Computed values

r2SCAN+rVV10 gives I-for-H exchanged 4H-SiC(0001) (1.0 per nm²) starting from one H on every top Si (0.98 nm² surface cell) (remark: from a provisional projection; on the hexagonally stacked one of this polytype's two terraces) a mean I-Si ICOHP for added iodine bonded to 1 Si of -5.38 eV and a mean I-Si bond order (ICOBI) for added I bonded to 1 Si of 0.89.